Simulation summary

Q: What does r2SCAN give for orthorhombic CdSiPBi (space group I2₁2₁2₁, orthorhombic) (remark: without LO-TO splitting)?
A: The highest-frequency Γ mode without LO–TO splitting is 413 cm^-1.

Task: estimate the r²SCAN+D3(BJ)-ATM result for cubic Rb₂AgAsF₆ (space group Fm3̄m, cubic) (remark: without LO-TO splitting).
Answer: highest-frequency Γ mode without LO–TO splitting 478 cm^-1